* ScSn [Fm-3m]: r2SCAN mass per unit volume 5.28 g/cc, atomisation energy per atom 4.02 eV per atom, N(EF) 0.911 per eV per atom
* alpha-Li3AlH6: r2SCAN mass per unit volume 1.03 g/cc, atomisation energy per atom 2.57 eV per atom [measured: density 1.02 g/cm³]
* MnGa3 [P4_2/mnm]: r2SCAN mass per unit volume 6.61 g/cc, energy relative to the most stable decomposition products 66 meV atom⁻¹, atomisation energy per atom 3.03 eV per atom, N(EF) 0.14 per eV per atom
* Ti3CSb [Cmcm]: r2SCAN mass per unit volume 6.03 g/cc, energy relative to the most stable decomposition products -25 meV atom⁻¹, atomisation energy per atom 5.62 eV per atom, N(EF) 0.56 per eV per atom
* YCo2B6 [Immm]: r2SCAN mass per unit volume 5.72 g/cc, energy relative to the most stable decomposition products 40 meV atom⁻¹, atomisation energy per atom 6.09 eV per atom, N(EF) 0.26 per eV per atom
* Ag2CdSiSe3S [P1]: r2SCAN mass per unit volume 5.25 g/cc, energy relative to the most stable decomposition products 22 meV atom⁻¹, atomisation energy per atom 3.23 eV per atom
* NaSrTeF [P4/nmm]: r²SCAN+rVV10 mass per unit volume 4.38 g/cc, energy relative to the most stable decomposition products 53 meV atom⁻¹, atomisation energy per atom 4.09 eV per atom
* SrLa2Te4 [I-42d]: r²SCAN+rVV10 mass per unit volume 6.29 g/cc, energy relative to the most stable decomposition products -1 meV atom⁻¹, atomisation energy per atom 4.85 eV per atom
* alpha-GeTe [R3m]: rev-vdW-DF2 mass per unit volume 6.03 g/cc, energy relative to the most stable decomposition products -52 meV atom⁻¹ [measured: density 6.2 g/cm³ (rhombohedral, low-temperature, experimental density)]
* CdAl4As4S [R3m]: r²SCAN+rVV10 mass per unit volume 3.97 g/cc, energy relative to the most stable decomposition products -11 meV atom⁻¹, atomisation energy per atom 3.82 eV per atom
* Bi4Ta2O11 [P-1]: r2SCAN mass per unit volume 9.22 g/cc, energy relative to the most stable decomposition products -2 meV atom⁻¹, atomisation energy per atom 5.41 eV per atom [measured: Bi4Ta2O11 (phase not stated): density 9.306 g/cm³ (from XRD lattice parameters)]
* GaV3O8 [Cm]: r²SCAN+U mass per unit volume 4.26 g/cc, energy relative to the most stable decomposition products 32 meV atom⁻¹
* Fe2GaO2(BO3) [Pbam]: r²SCAN+U mass per unit volume 5.10 g/cc, energy relative to the most stable decomposition products -11 meV atom⁻¹
* Zn2SnS4 [I-42m]: r2SCAN mass per unit volume 3.97 g/cc, energy relative to the most stable decomposition products 42 meV atom⁻¹, atomisation energy per atom 3.30 eV per atom
* Ti2CuIn [I4/mmm]: PBEsol mass per unit volume 7.08 g/cc, energy relative to the most stable decomposition products 42 meV atom⁻¹, N(EF) 1.09 per eV per atom
* Ba(ClO3)2·H2O [C2/c]: r2SCAN mass per unit volume 3.25 g/cc, energy relative to the most stable decomposition products 97 meV atom⁻¹, atomisation energy per atom 3.35 eV per atom [measured: density 3.18 g/cm³ (monoclinic, 298 K)]